formula & space group & case & method & resistivity at 300 K [μΩ cm] \\
\hline
LaCo2Ge2 & I4/mmm & - & r2SCAN & 20.0 \\
HfVAl$_2$ & I4/mmm & - & PBEsol & 22.3 \\
Ru$_2$Rh & C2/c & - & r2SCAN & 11.7 \\
MoGe & P4/nmm & - & r2SCAN & 19.3 \\
LaTi$_2$Ir$_2$ & I4/mmm & - & PBEsol & 39.7 \\
ScZr$_2$Al & I4/mmm & - & PBEsol & 35.7 \\
NbPdAl & P6$_3$/mmc & on the lattice of NbPdGa & PBEsol & 39.2 \\
YNi$_2$GeP & I4mm & on the lattice of YRu2GeP & PBEsol & 22.3 \\
ZrNbCGa & P-3m1 & - & PBEsol & 35.9 \\
SrSnC & P4/nmm & on the lattice of SrSnN & r2SCAN & 32.4 \\
TiTaMo6 & Amm2 & - & PBEsol & 5.9 \\
La$_2$PtRhP$_2$ & P$\bar{6}$m2 & - & PBEsol & 35.2 \\